Computed values

Si(100)-(2×1), with one OH and one H on each dimer, and every OH on the same side of the row, band of the umbrella of CH3 bonded to Si (3 modes per cell) at the reacting site after the step O-H* + SiMe3(NMe2) → O-SiMe3* + HNMe2, 1.2 nm² cell | r²SCAN+rVV10 (remark: not checked against measurements; this method's intensities are noisy on Si and Ge, and weak ones by twofold or more; the product may have lower forms) | per-cell infrared absorption intensity for light polarized normal to the surface 17 km/mol